DFT results

When tetragonal Bi₄SnSc₅(001) (I4/m) (8.9 Å thin film) is calculated with HSE06, the calculated energy band gap is 0.00 eV.

We ran r2SCAN on hexagonal Al₂Cu₃Ti(10-10) (P6₃/mmc) (3.5 Å thin film) and found that its specific surface energy is 1.92 J/m^2.